First-principles data

Q: What does DFT-r2SCAN give for Ra5Rh14B10 (space group Fmmm)?
A: The volume is 14.9 Å³/atom.